Formula & Space group & System & Functional & Result \\
\hline
MoReSi$_{2}$ & P-6m2 & - & r2SCAN, with independent particles & film extinction coefficient at 193 nm 2.61; optical constant n of the film at a wavelength of 193 nm 2.83; thickness giving an optical density (OD) of 3 at a wavelength of 193 nm 39 nm \\
PmCu$_{2}$BS$_{4}$ & Ama2 & - & r2SCAN meta-GGA & formation energy per atom -0.99 eV atom⁻¹ \\
andalusite (Al$_{2}$SiO$_{5}$) & - & temperature: 600 & Boltzmann equation in the hybrid HSE06 & mean phonon thermal conductivity at 600 K from Boltzmann transport with the HSE06 hybrid functional 5.33 W/m·K; smallest eigenvalue of κ$_{lat}$ (HSE06, phonon BTE, T = 600 K) 3.66 W/m·K; κ$_{L}$ anisotropy (max/min) at 600 K from the HSE06 phonon BTE 1.87; mean ratio of phonon linewidth to phonon frequency at 600 K from the Boltzmann equation with HSE06 force constants 4.70 %; κ$_{C}$/(κ$_{P}$ + κ$_{C}$) at 600 K (phonon BTE, HSE06) 24.11 % \\
TlAu$_{2}$InTe$_{4}$ & I222 & - & r2SCAN meta-GGA & B$_{0}$ 16 GPa \\